When a Ga atom (neighbours O at 1.85, 1.86, 1.88 and 1.90 Å; nearest metal Ga at 2.85 Å; 1.86 Å from the defect) at an O vacancy (charge +1; the missing O was bonded to 3 Ga; nearest metals Ga at 1.7 Å, Ga at 1.9 Å, Ga at 2.0 Å, Ga at 3.1 Å and Ga at 3.4 Å) in Ga₂O₃ in the amorphous phase is calculated with LAK on r2SCAN geometries (remark: not checked against measurements; a learned potential made the glass; the isotropic part lacks core polarization; this form is never the stable one in HSE06), the isotropic ⁶⁹Ga hyperfine coupling is 229 MHz, the principal ⁶⁹Ga hyperfine value (smallest in size) is 216 MHz, the principal ⁶⁹Ga hyperfine value (middle in size) is 217 MHz and the principal ⁶⁹Ga hyperfine value (largest in size) is 252 MHz.
We ran DFT-r2SCAN on a Ga atom (neighbours O at 1.82, 1.83, 1.85 and 1.89 Å; nearest metal Zn at 3.13 Å; 4.71 Å from the defect) at an O vacancy (charge +1; the missing O was bonded to 2 Ga and 1 Zn; nearest metals Ga at 1.8 Å, Zn at 2.1 Å, Ga at 2.7 Å, Zn at 3.1 Å and Zn at 3.6 Å) in low-density non-crystalline InGaZnO₄ (mass density 5.24 g/cm³) (remark: not checked against measurements; a learned potential made the glass; this method's Ga and In couplings were 30 to 70% too small in two measured radicals; the isotropic part lacks core polarization; this form is never the stable one in HSE06) and found that its isotropic ⁶⁹Ga hyperfine coupling is 62.4 MHz, its principal ⁶⁹Ga hyperfine value (smallest in size) is 59.6 MHz, its principal ⁶⁹Ga hyperfine value (middle in size) is 60.2 MHz and its principal ⁶⁹Ga hyperfine value (largest in size) is 67.3 MHz.
We ran DFT-r2SCAN on a Ga atom (neighbours O at 1.83, 1.86, 1.87 and 1.90 Å; nearest metal Ga at 2.97 Å; 4.62 Å from the defect) at an O vacancy holding one H (charge 0; as H on metal; the missing O was bonded to 3 Ga; nearest metals Ga at 1.7 Å, Ga at 1.8 Å, Ga at 2.0 Å, Ga at 3.2 Å and Ga at 3.5 Å) in amorphous gallium zinc oxide with an atomic Ga:Zn ratio of 5:1 (remark: not checked against measurements; a learned potential made the glass; this method's Ga and In couplings were 30 to 70% too small in two measured radicals; the isotropic part lacks core polarization; this form is never the stable one in HSE06) and found that its isotropic ⁶⁹Ga hyperfine coupling is 132 MHz, its principal ⁶⁹Ga hyperfine value (smallest in size) is 128 MHz, its principal ⁶⁹Ga hyperfine value (middle in size) is 129 MHz and its principal ⁶⁹Ga hyperfine value (largest in size) is 140 MHz.